Calculated properties

Formula & System & Method & Remark & Thermochemical threshold at 0 K [eV] \\
\hline
gas-phase dissociative ionization e⁻ + InMeCl → InMe⁺ + Cl + 2 e⁻ & - & ωB97M-V//ωB97X-D3(BJ) & not checked against measurements & 10.18 \\
gas-phase dissociative electron attachment e⁻ + GeMe(OH) → Ge(OH) + CH3⁻ & - & r2SCAN-D4//ωB97X-D3(BJ) & not checked against measurements & 2.73 \\
gas-phase dissociative ionization e⁻ + GeMe(OMe)2 → GeMe(OMe) + OCH3⁺ (rearranged) + 2 e⁻ & - & PBE0-D3(BJ)//ωB97X-D3(BJ) & not checked against measurements & 9.44 \\
the gas-phase dissociative electron attachment e⁻ + Mo(SiMe3)F5 → Mo(SiMe3)F4 + F⁻ & - & r2SCAN-D4//ωB97X-D3(BJ) & not checked against measurements; the neutral has a lower form & 0.69 \\
the gas-phase dissociative electron attachment e⁻ + SiHFI → SiFI + H⁻ & - & ωB97M-V//ωB97X-D3(BJ) & not checked against measurements & 1.04 \\
MgCl⁺ + SiH$_3$ + 2e⁻ channel in electron ionization of gas-phase Mg(SiH$_3$)Cl & - & CCSD(T)//ωB97X-D3(BJ) & not checked against measurements & 10.25 \\
gas-phase dissociative attachment (e + CF$_3$CH$_2$CH$_3$ → CH$_3$ + CF$_3$CH$_2$⁻) & parent molecule: 1,1,1-trifluoropropane & B2GP-PLYP-D3(BJ)//ωB97X-D3(BJ) & not checked against measurements & 2.50 \\
gas-phase electron-impact dissociative ionization e + NbF$_5$(C$_2$H$_4$) → NbF$_4$(C$_2$H$_4$)⁺ + F + 2e & - & r2SCAN-D4//ωB97X-D3(BJ) & not checked against measurements & 12.84 \\